Formula, Space group, Case, Theory, Remark, Isotropic part of the ¹⁷O hyperfine tensor [MHz], Electron–nuclear dipolar coupling constant T for ¹⁷O (A∥ = A_iso + 2T) [MHz]
theta-aluminum oxide, "C2/m, monoclinic", "N-on-O substitution next to a F-on-O substitution, charge -1, spin 1/2, on the O site with 3 Al at a mean 1.83 Å and the O site with 4 Al at a mean 1.93 Å, about C1 symmetry, nucleus: O with 3 Al at 1.78 to 1.88 Å, 3.4 Å from the atom with the most spin", r2SCAN on HSE06 geometries, this charge is never the stable one; in a test radical the isotropic part was over 25% off the all-electron value, -96.0, -5.81
HfO2, Pca21, "N on O's site next to Sc on Hf's site, charge +3, spin 1/2, on the O site with 3 Hf at a mean 2.10 Å, about C1 symmetry, nucleus: O with 1 N at 1.34 Å, 1 Sc at 2.14 Å and 2 Hf at 2.36 to 2.81 Å, 1.34 Å from the atom with the most spin", r2SCAN on HSE06 geometries, the electron may be partly the host's own; in a test radical the isotropic part was over 25% off the all-electron value, -28.7, -34.5